{"compound": "AlGaIn2O6", "space_group": "Cm, #8", "system": "biaxially strained by +1% in the (001) plane", "method": "PBE", "longest Ga–neighbour distance in the first coordination sphere [Å]": 2.222, "strain along the (001) plane normal [%]": -0.413}
{"compound": "Al2Ga3InN6", "space_group": "Cm, #8", "system": "biaxially strained by +2% in the (001) plane", "method": "PBE", "longest Ga–neighbour distance in the first coordination sphere [Å]": 2.044, "strain along the (001) plane normal [%]": -1.492}
{"compound": "Ga2In6Se5Te3", "space_group": "Pm, #6", "system": "biaxially strained by +1% in the (001) plane", "method": "r2SCAN+D3(BJ)", "longest Ga–neighbour distance in the first coordination sphere [Å]": 2.669, "strain along the (001) plane normal [%]": -0.733}
{"compound": "Al6GaN8Sc", "space_group": "C2/m, #12", "system": "biaxially strained by +0.75% in the (100) plane", "method": "PBEsol", "longest Ga–neighbour distance in the first coordination sphere [Å]": 2.113, "strain along the (100) plane normal [%]": -0.571}